Simulation summary

Q: What does PBE0-D4//rev-vdW-DF2 give for solid W(C16H20)(Me)2 (C16H20 has SMILES CC(C)(c1ccc[cH-]1)C(C)(C)c1ccc[cH-]1) (molecular crystal, space group P21/c, Z = 4 in the primitive cell) (remark: the same calculation in rev-vdW-DF2 missed its lab check on differences between like compounds)?
A: The static-lattice sublimation energy is 103.0 kJ/mol, the Δ_subH at 298 K (approximated by static Δ_subE − 2RT) is 98.0 kJ/mol and the D4 dispersion correction to the static sublimation energy is 114.7 kJ/mol.

Q: What does RPBE//r2SCAN+rVV10 give for the reaction Hf* + F* + HBr(g) → HfBr* + HF(g) at a top Hf atom (originally bonded to 6 F) on amorphous HfF4 (a-HfF4) (1.39 nm^2 surface supercell) (remark: not checked against measurements; one site of one small amorphous model)?
A: The ΔE of ligand uptake is 0.38 eV.

Q: What does TASK give for V_O with 2 added H near the a-HfO2/a-SiO2 interface (0.3 angstroms inside the HfO2 (amorphous) from interface 1) (remark: one site in one model; shallow levels aren't counted; the passivant doesn't stay bonded at the defect; a nearby site is lower; a lower state of another sort isn't counted)?
A: The thermodynamically stable charge state with E_F at the valence band maximum of amorphous HfO2 is 4 e and the most stable charge state when E_F lies at the CBM of a-HfO2 is -2 e.

Task: estimate the DFT-r2SCAN result for SnO2 (P42/mnm) with W on 6.25% of the Sn sites (1.7×10²¹ cm⁻³) (periodic array of neutral dopants, at the undoped r2SCAN lattice, no spin-orbit coupling) (remark: not checked against measurements; dopant states pin the Fermi level, so the carrier count is an estimate).
Answer: proportion of the CBM wavefunction residing on W 6.4 % and difference in conduction band edge energy between spin channels (minority minus majority) -0.022 eV

Q: What does scalar-relativistic ωB97M-V give for an isolated pair of neutral B and Os atoms (lowest electronic state found, relative to the separate atoms) (remark: not checked against measurements; lacks spin-orbit coupling, which matters here)?
A: The interaction energy at a separation of 1.3 Å is 3.581 eV, the interaction energy at a separation of 1.4 Å is -0.173 eV and the interaction energy at a separation of 1.5 Å is -2.401 eV.

Task: estimate the r2SCAN on r2SCAN+rVV10 geometries result for a freestanding HfO2 membrane with (001) faces and 8 cation layers, derived from the polar oIII polymorph (Pca2_1) (polar along c, both faces bare and identified by their as-cleaved polarity) (remark: not checked against measurements; the film left that phase as it relaxed, and what it became depends on the search).
Answer: surface excess energy per unit area relative to the parent crystal, averaged over both sides 1.508 J/m², energy with respect to the bulk monoclinic (P21/c) phase 370.0 meV per cation and vacuum-level shift on going from the negatively to the positively polarised face 0.00 eV

Q: What does r2SCAN+rVV10 give for the reaction [C4H9S]* + MoO2Cl2 → Cl* + [C4H9S]MoO2Cl at a full inhibitor layer of butanethiol (bound by BuSH + OH* → C4H9S* + H2O; 4.1 per nm²) on amorphous MoO3 with 4.1 OH/nm² (model of the native oxide on Mo) (simulation cell cross-section 1.46 nm²) (remark: not checked against measurements; one patch of a glass that a learned potential made)?
A: The reaction energy from the separated reactants to the separated products is 1.51 eV.

Q: What does LAK + Boltzmann transport give for Al-terminated L12 Al3Sc(100) with one adsorbed F atom per cell (134 Å² surface cell) (remark: the same calculation in r2SCAN missed its lab check on pure metals)?
A: The diffusivity of surface scattering, 1 - p (0 if perfectly specular) is 0.217, the surface-scattering contribution to the resistivity–thickness product per surface, thick-film limit is 5.84 μΩ cm nm, the σ_d (diffuse scattering, per defect) is 26.6 Å² and the defect-induced increase in the resistivity-thickness product, scaled to a defect density of 1 nm⁻² is 7.14 μΩ cm nm.

Task: estimate the HSE06 (partly with r2SCAN force constants) + T-matrix and Boltzmann transport result for Nb on C's site in 3C-SiC in F-43m (charge +3, Nb relaxed off the site, like an interstitial beside a vacancy, no free-carrier scattering, 1e20 defects/cm³) (remark: the same calculation in r2SCAN missed its lab check on dopants that give free carriers).
Answer: average mass-only phonon-defect scattering rate at 2 THz 0.67 ns⁻¹, average mass-only phonon-defect scattering rate at 3 THz 4.8 ns⁻¹, average mass-only phonon-defect scattering rate at 4 THz 28 ns⁻¹, average mass-only phonon-defect scattering rate at 6 THz 340 ns⁻¹, average mass-only phonon-defect scattering rate at 8 THz 98 ns⁻¹ and average mass-only phonon-defect scattering rate at 12 THz 66 ns⁻¹

Q: What does rev-vdW-DF2 give for adsorbed CH2CHCCH on silicon-terminated MoSi2(10-11) (hexagonal polymorph)?
A: The change in zero-point vibrational energy (ZPVE) upon adsorption is 0.09 eV, the net adsorbate charge (Bader partitioning of the electron density) is -2.67 e, the adsorption-induced work function change at a coverage of one adsorbate per 1.07 nm² is -0.63 eV and the highest harmonic vibrational frequency of the adsorbate is 3018 1/cm.

Task: estimate the HSE06 on r2SCAN+rVV10 geometries result for Ti-doped polar orthorhombic Hf0.5Zr0.5O2 (Pca2₁) with Ti on 6.25% of cation sites ((111)-oriented film at -1% biaxial strain, single Hf15Zr15Ti2O64 special quasirandom structure) (remark: not checked against measurements).
Answer: calculated VBM–CBM gap (counting any defect levels) 4.7 eV

Q: What does ωB97M-V/SMD//B3LYP-D4 give for the aqueous cleavage of the Si-O bond of Si(OSiH3)F2-OSiH3 (a cluster model of SiO2) by acid hydrolysis with H3O⁺ (3 further explicit waters, etchant at 1 mol/L, associative path) (remark: this method missed its lab check; probably too high, as the hydronium must stay beside the bond)?
A: The free energy of the third activated complex (H transfer) relative to the sum of the individual reactant free energies at 25 °C is 77.8 kJ/mol, the ΔG of adduct intermediate IM4 with respect to the separate reactants at 25 °C is 75.8 kJ/mol, the G_rel of the 5th intermediate (adduct, T = 25 °C, referenced to separated reactants) is 72.9 kJ/mol, the fourth transition-state free energy with respect to infinitely separated reactants (silicon–oxygen bond cleavage, 25 °C) is 78.7 kJ/mol and the relative Gibbs energy of the post-reaction complex (25 °C, separated reactants as zero) is 55.0 kJ/mol.

Task: estimate the DFT (LDA) result for the AbbA BccB stacking configuration of a parallel InSe bilayer (compressive normal stress of 1 GPa across the layers, letters run bottom to top, capital letters denote anions) (remark: not checked against measurements).
Answer: calculated VBM–CBM gap 1.0 eV

Q: What does HSE06-D3//r2SCAN+rVV10 give for MoO2Cl2 adsorbed on the hydrogen-terminated Si0.5Ge0.5(100) surface with a (2×1) dimer reconstruction and a single H on each dimer atom (coverage 0.82 per nm², reacted: split into MoOHCl2 (with H from the surface, on Ge) and O (on Si), 1 Mo-O bond opened) (remark: not checked against measurements; one random arrangement of the alloy; other products may be lower)?
A: The adsorption energy of the reacted state relative to the gas-phase molecule (negative if exothermic) is -1.54 eV.

Task: estimate the transition-state theory on optB88-vdW//r2SCAN+rVV10 result for tricarbonyl(1,3-cyclohexadiene)ruthenium adsorbed on a full inhibitor layer of acetylacetone (enol) (bound by Hacac → C5H7O2* + ½ H2; 2.5 per nm²) on pristine Ru(0001) (simulation cell cross-section 1.57 nm²) (remark: not checked against measurements; with estimated vibrations).
Answer: Arrhenius E_des for intact molecular desorption at 250 °C 0.79 eV, log10 of the rate coefficient for molecular desorption in s⁻¹ at 150 °C 8.6, log10 of the rate coefficient for molecular desorption in s⁻¹ at 250 °C 10.4 and log10 of the rate coefficient for molecular desorption in s⁻¹ at 350 °C 11.6

Task: estimate the r2SCAN+rVV10 result for wurtzite-type Al0.67Sc0.33N substituted with magnesium on 6.25% of the cation sites and compensating nitrogen vacancies on 2.08% of the nitrogen sites (cell relaxed to zero stress, single Al29Sc16Mg3N47 SQS, lowest-energy polarization inversion path found with no imposed uniformity, 48 f.u.) (remark: not checked against measurements).
Answer: ΔE_sw (switching barrier) 59.6 meV per formula unit